Crystal	Space group	Case	Functional	Remark	Result	experimental value
PdCr₂RuP₄ (palladium chromium ruthenium phosphide)	P-3m1, trigonal	biaxially strained by -1.2% in the (0001) plane	DFT (PBE)	-	electronic DOS in a window of about ±0.2 eV centered on the Fermi energy 0.597 states/eV per atom; strain-induced change in total energy 1.904 meV per atom; mean in-plane stress σ_∥ (positive = tensile) -1.414 GPa	-
CoAg2Cu	Pmm2	-3% biaxial strain in the (001) plane	DFT (PBEsol)	-	electronic DOS in a window of about ±0.2 eV centered on the Fermi energy 0.890 states/eV per atom; spin polarisation in the vicinity of the Fermi level -63.12 %; largest atomic spin magnetic moment 1.608 Bohr magnetons; strain-induced change in total energy 16.06 meV per atom; mean in-plane stress σ_∥ (positive = tensile) -6.254 GPa	-
L12 ZnPt3	Pm-3m	on the lattice of MnPt3	DFT (PBE)	-	electronic DOS in a window of about ±0.2 eV centered on the Fermi energy 0.854 states/eV per atom; mean carrier speed at the Fermi energy 4.475 10⁵ m/s	-
PtPdNi₂ intermetallic	R3m, rhombohedral	-	DFT (PBEsol)	-	electronic DOS in a window of about ±0.2 eV centered on the Fermi energy 1.587 states/eV per atom; mean carrier speed at the Fermi energy 2.693 10⁵ m/s; spin polarisation in the vicinity of the Fermi level -67.75 %; largest atomic spin magnetic moment 0.855 Bohr magnetons	-
FePd	R-3m	-	WC	-	electronic DOS in a window of about ±0.2 eV centered on the Fermi energy 0.942 states/eV per atom; mean carrier speed at the Fermi energy 3.644 10⁵ m/s; spin polarisation in the vicinity of the Fermi level -69.04 %; largest atomic spin magnetic moment 2.970 Bohr magnetons	FePd (P4/mmm): ordered moment = 2.9 μB (for Fe, neutron diffraction)
Pt2Si	P63/mmc	-	LAK	-	electronic DOS in a window of about ±0.2 eV centered on the Fermi energy 0.355 states/eV per atom	-
KYAg₈ intermetallic	C2/m, monoclinic	biaxially strained by -3% in the (001) plane	DFT (PBEsol)	-	electronic DOS in a window of about ±0.2 eV centered on the Fermi energy 0.354 states/eV per atom	-
Hg₂TeS	R-3m, rhombohedral	-	DFT (PBE)	doubtful	electronic DOS in a window of about ±0.2 eV centered on the Fermi energy 0.504 states/eV per atom; mean carrier speed at the Fermi energy 5.565 10⁵ m/s	-